Computed values

| formula | space group | theory | remark | mixing energy relative to Ge2Sc2Te5 and Sn2Sc2Te5 in the Cm structure [meV per atom] |
|---|---|---|---|---|
| SnGeSc2Te5 | Cm | PET-MAD-S 1.6 (machine-learned potential) | doubtful: the cell and its end members may not have kept one structure | 2.922 |